DFT results

norsethite BaMgC2O6 (R-3c), at p = 16 GPa | DFT (PBE) | relative volume variation: -16.01 %
In4GaN3As2 (R3m), at 10 GPa | DFT (PBE) (remark: doubtful: the cell's symmetry or starting geometry may have kept it from a lower structure) | relative volume variation: -10.02 %
Rb2SeCl3I3 (R3m), at 2 GPa | DFT (PBEsol) | relative volume variation: -11.70 %
CaPbTi2O6 (P4/mmm), at p = 8 GPa | DFT (PBEsol) | relative volume variation: -3.804 %
MgTiO3 (I4/mcm), at p = 2 GPa | DFT (PBE) | relative volume variation: -1.114 %
Ta2O5 (I4/mmm), at p = 4 GPa | DFT (PBEsol) | relative volume variation: -2.562 %
NbWAl6 (P4/mmm), at 16 GPa | r2SCAN meta-GGA | relative volume variation: -8.699 %
MoReS2Se2 (P3m1), at p = 3 GPa | PBE+D3(BJ) | relative volume variation: -4.483 %
PbCdS2 (R3m), at p = 4 GPa | DFT (PBE) | relative volume variation: -8.422 %
Al3GaO6 (R3), at 12 GPa | DFT (PBEsol) | relative volume variation: -4.498 %
TaNbSi2 (R-3m), at p = 10 GPa | DFT (PBEsol) | relative volume variation: -5.265 %
trirutile-type MgTa2O6, at p = 16 GPa | DFT (PBEsol) | relative volume variation: -6.928 %
α-quartz-type CO2, at p = 7.5 GPa | DFT (PBEsol) | relative volume variation: -3.575 %
RuCoSi4 (R-3m), at 8 GPa | DFT (PBEsol) | relative volume variation: -3.788 %
GeBiSbSe4 (I-4m2), at p = 6 GPa | DFT (PBEsol) | relative volume variation: -8.430 %
NbWO5 (I4mm), at 4.5 GPa | DFT (PBEsol) | relative volume variation: -3.148 %
ScNbO4 (P-4m2), at 6 GPa | DFT (PBEsol) | relative volume variation: -2.994 %
YCoGa5 (P4/mmm), at p = 1.5 GPa | DFT (PBE) | relative volume variation: -1.674 %
Rb5AgTe3 (P-62m), at p = 4 GPa | r2SCAN meta-GGA | relative volume variation: -24.99 %
TiTaCSi (R3m), at 6 GPa | DFT (PBE) | relative volume variation: -3.079 %
Sr2ZrTiO6 (P4/mmm), at p = 6 GPa | DFT (PBEsol) | relative volume variation: -3.210 %
K2ReF4Cl2 (P4/mmm), at 3 GPa | DFT (PBE) | relative volume variation: -14.70 %
La2FeScO6 (P4/mmm), at p = 10 GPa | DFT (PBEsol) | relative volume variation: -4.741 %
matlockite-type BaFCl (P4/nmm), at 0.5 GPa | r2SCAN meta-GGA | relative volume variation: -1.014 %